Calculated properties

Q: What does r²SCAN with HSE06 band edges give for O on the P site in ordered Ga$_{0.75}$Al$_{0.25}$P (I$\bar{4}$2m) (under the most favorable growth conditions for the defect)?
A: The ΔH$_{f}$ (E$_{F}$ = E$_{VBM}$ + E$_{g}$/2) is 3.19 eV.

Q: What does r²SCAN+U on a learned potential's paths give for diffusion of interstitial F in fluor-buergerite (Al$_{6}$B$_{3}$FFe$_{3}$NaO$_{30}$Si$_{6}$) (ion charge: -1, path: the easiest)?
A: The diffusion barrier is 1.79 eV.